DFT results

In6AsSb5 (space group #115), neutral V_In defect (site 1 of 3), 24-atom cell by SCAN → calculated energy gap between occupied and unoccupied states 0.000 eV
rock-salt HfN (space group Fm-3m), P substituting for N, 1 in 16 by GGA-PBE → lattice parameter a 4.598 Å, average of the 6 shortest interatomic distances from the doping site 2.431 Å, atomic volume change ΔΩ/Ω0 3.353 %